Simulation summary

| Crystal | Symmetry | Case | Method | Mean atomic volume [Å³/atom] |
|---|---|---|---|---|
| Ta₂Pd₃RhAl₂ intermetallic | I4mm | - | PET-OMAD-S (machine-learned potential) | 14.7 |
| Ga₄As₂BiP | I4̄ | +1.6% biaxial strain in the (110) plane | r2SCAN | 24.7 |